Computed values

- tetragonal HfPbO4 in P-42_1m, lattice parameters set to HfSnO4 values: r2SCAN calculated lowest direct bandgap 2.162 eV
- tetragonal rutile SnO2, applied [001]–[110] shear of +3.6%: rigid-ion Morse (force field) (remark: without LO-TO splitting) highest-frequency Γ mode without LO–TO splitting 859 cm^-1; vs expt.: unstrained SnO2 (rutile, P42/mnm): highest zone-centre phonon 777 cm⁻¹ (single crystal, B2g mode)
- tetragonal YInAl2N4 in I-4: LDA mean atomic volume 12.9 Å³ per atom
- hexagonal MoCo3 in P6_3/mmc, lattice parameters set to MoRh3 values: LDA magnetic moment per atom 0.24 Bohr magnetons per atom
- tetragonal Cs2AgCl7 in I4/mmm, +2.4% [001] uniaxial strain: r2SCAN mean atomic volume 31.9 Å³ per atom
- rhombohedral ScInS2 in R3m: HSE06 calculated lowest direct bandgap 2.218 eV
- Sn9Si in I-4: MACE-MPA-0 (machine-learned potential) Debye temperature (elastic) 153.6 K
- orthorhombic TaNb2VN4 in Pmm2: PBEsol minimum optical phonon frequency ω_min at the Γ point (imaginary modes negative) 196.7 cm^-1
- hexagonal HfZnNiAl in P6_3mc: PBEsol mean atomic volume 14.9 Å³ per atom
- tetragonal MoCuFeAl in P4mm: PBEsol N(E) within ~0.2 eV of EF 0.651 states/eV per atom, average electron speed at the Fermi level 3.124 10⁵ m/s
- monoclinic Zr2TiSSe5 in Cm, at 0.5 GPa: rVV10 minimum optical phonon frequency ω_min at the Γ point (imaginary modes negative) -63.84 cm^-1
- orthorhombic AgSn2Te3 in Immm: PET-MAD-S 1.6 (machine-learned potential) Voigt–Reuss–Hill shear modulus 18.95 GPa, Hill-averaged Young's modulus 49.56 GPa, Poisson's ratio (Voigt–Reuss–Hill average) 0.308, vL (polycrystal) 3.166 km/s, transverse acoustic velocity vT in polycrystalline form 1.669 km/s, Debye temperature (elastic) 179.6 K
- rhombohedral HfSn3S5Se3 in R3m: mBJ calculated lowest direct bandgap 1.091 eV
- trigonal CsPdO6Br in P312: PBEsol ΔHf -0.39 eV/atom
- tetragonal TaZnGaMg in I-4m2: PBEsol orientationally averaged ρλ figure of merit 10.85 10⁻¹⁶ Ω m², ρλ perpendicular to the c-axis 13.56 10⁻¹⁶ Ω m², ρλ figure of merit for c-axis transport 7.750 10⁻¹⁶ Ω m², Poisson's ratio (Voigt–Reuss–Hill average) 0.292, vL (polycrystal) 4.571 km/s, transverse acoustic velocity vT in polycrystalline form 2.476 km/s
- tetragonal PTe in I4/mmm: HSE06 (remark: without LO-TO splitting) highest-frequency Γ mode without LO–TO splitting 412 cm^-1
- monoclinic Ga2AlN2Sb in Cm: r2SCAN bulk modulus K 89 GPa
- rhombohedral SrPd2Sb in R-3m: revTPSS N(E) within ~0.2 eV of EF 0.435 states/eV per atom, average electron speed at the Fermi level 6.078 10⁵ m/s
- rhombohedral MgZn3Se3Te in R3m: optB88-vdW (remark: doubtful: it includes the strain energy of another functional's geometry) ΔHf -0.78 eV/atom
- monoclinic ordered Hf0.5Zr0.5V5 in C2/m, ε_biax = +1.6% in the (001) plane, all other strains zero: PBEsol N(E) within ~0.4 eV of EF 1.654 states/eV per atom, ΔE vs. the undeformed cell 7.395 meV per atom, mean in-plane stress (negative in compression) 5.048 GPa
- tetragonal Ba2SrInC in P4/mmm, lattice parameters set to Ba2SrInO values: LDA N(E) within ~0.2 eV of EF 1.608 states/eV per atom
- hexagonal Ti2Al in P6_3/mmc: LDA mean atomic volume 15.7 Å³ per atom
- Hf2VSe4Te2 in P3m1: r2SCAN magnetic moment per atom 0.13 Bohr magnetons per atom
- LiHfPtTl in F-43m: LDA orientationally averaged effective hole mass (harmonic average) 0.506 m_e